DFT results

compound  symmetry  system  functional  result
InAl4As4Sb  R3m  +1% biaxial strain in the (0001) plane  GFN1-xTB (tight binding)  strain-induced change in total energy 1.374 meV/atom; mean in-plane stress (negative in compression) 0.973 GPa
In5 Ni2 Zr1  I4/mmm  under biaxial strain of +1.5% in the (001) plane, other dimensions fixed  PBEsol  near-Fermi-level density of states (DOS, window half-width ≈ 0.2 eV) 0.379 states/eV per atom; strain-induced change in total energy 5.603 meV/atom; mean in-plane stress (negative in compression) 3.195 GPa